## Ru substituting for Si at the (011) twin boundary in C54 TiSi2, 0.88 solute atoms per nm², axes named a < b < c
GGA-PBEsol results
remark: not checked against measurements
E_seg at the most stable site vs. the same site type in bulk TiSi2 (negative if bound): -0.58 eV

## gaseous RhH(PF3)2, name: hydridobis(trifluorophosphine)rhodium
r2SCAN-D4//ωB97X-D3(BJ) results
remark: not checked against measurements
vertical ionization energy: 8.86 eV
IP_ad: 8.01 eV
vertical electron affinity: 1.25 eV
adiabatic electron affinity (EA_a): 1.90 eV
vertical detachment energy (VDE) of the anion: 2.44 eV